## NH₄FeBr₃ in P1
r2SCAN+U+rVV10 shifted to the HSE06 gap results
direct absorption onset at α = 1 μm⁻¹: 3.94 eV
calculated absorption onset energy minus bandgap: 0.11 eV
direct absorption onset at α = 10 μm⁻¹: 4.68 eV
optical absorption coefficient for vertical transitions at a wavelength of 589 nm: 0.00 per μm
η_max of an ideal 0.5 μm thick solar cell (direct transitions only): 0.1 %